Computed values

Crystal, Space group, Functional, Electron band mass [m_e]
Zn5SSe4, R3m, r²SCAN, 0.15